ScI3* → ScI2* + I* on Al/Sc-terminated Al3Sc(111) with 5.2 preadsorbed C2H5 per nm² (1.16 nm² of surface per periodic cell) was studied in harmonic transition-state theory on optB88-vdW//rev-vdW-DF2 (remark: the same calculation in rev-vdW-DF2 missed its lab check on clean surfaces' barriers; the layer rearranges into a higher form than its reference, and a lower one may exist; getting through the layer probably has a higher barrier; only an estimate, as no saddle converged; may be too fast, as any rise to the separated fragments isn't counted), where its log10 of the forward rate constant in s⁻¹ (200 °C) equals -1.0, its log10 of the forward rate constant in s⁻¹ (300 °C) equals 1.3, its log10 of the forward rate constant in s⁻¹ (400 °C) equals 2.9 and its log10 of the reaction probability per collision from the gas (300 °C, if the layer doesn't block it) equals -3.1.

Within rev-vdW-DF2, the band of the bend of CH bonded to two C and Ir (mixed with the skeletal bend at CH bonded to two C and Ir; rock of CH2 bonded to two C; the 5th highest in wavenumber of 5 such; one mode per cell) at the reacting site after the step O-H* + Ir(MeCp)(chd) → O-Ir(chd)* + MeCpH (chd = 1,3-cyclohexadiene) on hydroxylated (101) face of α-cristobalite SiO2 with 4.9 OH nm⁻² present as single silanols (cell covering 1.6 square nanometres) (remark: not checked against measurements; the product may have lower forms) is found to have an infrared intensity (per cell, field normal to the surface) of 0.2 km/mol.

The recoil ejection of OH from the surface of rearranged amorphous Al2O3 with OH (single trajectory, recoil energy 7.591 eV, whole OH group kicked along the outward surface normal, 1 O–Al bond to the surface, group's O atom 0.41 Å below the topmost atom, 1.11 nm² cell, 0 K) was studied in r2SCAN molecular dynamics (remark: a learned potential made the glass), where its gain in potential energy (at 5.96 fs) equals 1.23 eV, its gain in potential energy (at 12.73 fs) equals 2.93 eV, its gain in potential energy (at 20.79 fs) equals 4.29 eV, its gain in potential energy (at 29.79 fs) equals 5.29 eV, its gain in potential energy (at 43.29 fs) equals 5.95 eV and its gain in potential energy (at 58.29 fs) equals 6.27 eV.

Pt diffusing by the vacancy mechanism in trigonal Ta2N (No. 162) (substituting for Ta, as a complex with a vacant Ta site) was studied in PBEsol on r2SCAN geometries (remark: not checked against measurements; activation energies built on it missed their lab check), where its migration barrier (along [001]) equals 3.56 eV, its upper bound on the migration barrier (in all three dimensions) equals 3.89 eV and its top of the highest hop in which the guest moves (above the lowest guest-vacancy pair) equals 1.80 eV.